With HSE06 + transition-state theory with a kT/h prefactor, we obtain for an O vacancy near the interface of SiO2 on the polar faces of 4H-SiC (3.1 Å into the amorphous SiO2 from interface 1, the Si face, (0001), of 4H-SiC against SiO2, total charge 0, reaction: Si-Si + NH3 → Si-NH2 + H-Si) (remark: one path at one site in one model; the bonds that change differ from those named; an end point may not be fully relaxed; the products have a lower arrangement; not checked against measurements) a log10(k_rev/s⁻¹) with zero-point energy correction at 125 °C of -11.5 and a log10(k_rev/s⁻¹) with zero-point energy correction at 400 °C of -1.3. With ωB97M-V/SMD//B3LYP-D4, we obtain for the initial intermediate in aqueous-phase Si–N bond breaking by OH⁻ in the Si(OH)3–N(CH3)SiH3 cluster model of SiCN (3 further explicit waters, etchant at 1 mol/L, associative path; at this point: adduct) a Wiberg bond index of the Si–N bond to the leaving group of 0.72, an IAO atomic charge at the Si centre of 1.81 e and an IAO-derived partial atomic charge on the N being displaced of -1.01 e. With DFT-PBEsol, we obtain for the band of the O-H stretch of hydrogen-bonded OH bonded to Ru and Si (one mode per cell) at the reacting site before the step O-H* + O-Ru(C5H5)* → (O)2Ru* + CpH (earlier: RuCp2 binds at O-H and loses Cp as CpH) on amorphous SiO2 with a surface OH density of 4.1 nm⁻² (1.5 nm² cell) (remark: one small patch, and a learned potential made the glass) an average length of the bonds undergoing the stretching vibration of 1.018 angstrom. Calculations on substitutional Y in hexagonal hafnium metal (space group P63/mmc) with DFT-r2SCAN yield an Y site moment, m(Y) of 0 μB, a trace of the relaxation volume tensor of 7.1 Å3 and a shortest yttrium-hafnium distance of 3.18 angstrom. Calculations on the reaction Ru(hfac)2(CO)2* → Ru(hfac)(CO)2* + hfac* on Ru(0001) (hfac: hexafluoroacetylacetonate) with harmonic transition-state theory on RPBE//rev-vdW-DF2 (remark: the saddle is mainly another motion than the bond's breaking; the reactant is unbound in this method, so this means little) yield a log10(k_f/s⁻¹) at 200 °C of 13.0, a log10(k_f/s⁻¹) at 300 °C of 13.1 and a log10(k_f/s⁻¹) at 400 °C of 13.1. Calculations on the gas-phase ligand-exchange reaction RuCl4 + SiH2I2 → RuCl3I + SiH2ClI with ωB97M-V//ωB97X-D3(BJ) (remark: not checked against measurements; a ground state's spin is unsure; part of the path wasn't followed, so the barrier may be higher) yield a H(TS) − H(separated reactants) at 298 K on the singlet (S = 0) surface of 67.6 kJ mol⁻¹. Calculations on the band of the skeletal bend at Si bonded to three C and O (mixed with the motion of the slab's own bonds; one mode per cell) at the reacting site after the step O-H* + SiMe3(NMe2) → O-SiMe3* + HNMe2 on Si0.5Ge0.5(100), with OH on each dimer's Si and H on its Ge, on alternate sides of the row (1.2 nm² cell) with DFT-PBEsol (remark: not checked against measurements; one random arrangement of the alloy; the product may have lower forms; rough, from few k-points) yield an IR band intensity per simulation cell (sum over both field directions parallel to the surface) of 1.0 km/mol. Calculations on the reaction In(CH3)2* → InCH3* + CH3* (decomposition of an adsorbed fragment; the group's CH3 moves to a surface Ge atom that is three or more bonds from its site, and its In atom bonds to a surface Ge atom that is two bonds from its site) at the two atoms of one dimer (Ge-In(CH3)2 and Ge-CH3) on otherwise clean germanium (001)-(2×1) surface (2.56 nm² cell) with transition-state theory on RPBE//r2SCAN+rVV10 (remark: r2SCAN+rVV10 missed its lab check on barriers; the reference surface relaxed to a lower form) yield a lg(k/s⁻¹) at 300 °C of 4.8, a lg(k/s⁻¹) at 400 °C of 5.9 and a lg(k/s⁻¹) at 500 °C of 6.7.